First-principles data

HSE06 predicts that CaPd2Sn (space group R-3m) (+3% uniaxial strain along [1-100]) has a lowest zone-center optical phonon frequency (negative if imaginary) of 79.65 cm^-1.
HISS gives monoclinic CaAg2SiSe2S2 (space group C2) an average electron effective mass of 0.24 m0.
r²SCAN predicts that InGaAl2N4 (space group P-42m) has an E_f of -0.91 eV/atom.
LDA predicts that monoclinic Y3GeTe2 (space group C2/m) has a density of electronic states g(E) within roughly 0.4 eV on either side of the Fermi level of 0.349 states/eV per atom.